compound & theory & interface energy [J m⁻²] \\
\hline
Si(110)/TiSi interface, with segregated Sb & r²SCAN & 1.30 \\
Eu on 3C-SiC(110) & r²SCAN & 0.99 \\
O-terminated diamond(111)/ZrSi interface & r²SCAN & -4.51 \\
ReO3 on 3C-SiC(001) & r²SCAN & -2.03 \\
4H-SiC(0001)/C$_{49}$-TiSi$_2$ interface & r²SCAN & 1.66 \\
InAs(110)/Sr interface & r²SCAN & -3.03 \\
c-BN(001)/Hf$_2$Au interface & r²SCAN & 2.13 \\
GaP(110)/CoSi interface & r²SCAN & 1.88 \\
MoRh3 on AlAs(001) & r²SCAN & 0.37 \\
YPb3 on 3C-SiC(001) & r²SCAN & 1.51 \\
GaN(0001)/PtTe$_2$ interface & r²SCAN & 1.21 \\
H-terminated diamond(111)/AuIn$_2$ interface & r²SCAN & -0.44 \\
Si(001)/Ta$_5$Si$_3$ interface, with segregated Ca & r²SCAN & 1.23 \\
AlGaN$_2$(000$\bar{1}$)/ZrC interface & r²SCAN & -0.55 \\
Ge(111)/MgRh interface & r²SCAN & -0.21 \\
Si(001)/NiSi interface, with segregated H & r²SCAN & 1.36 \\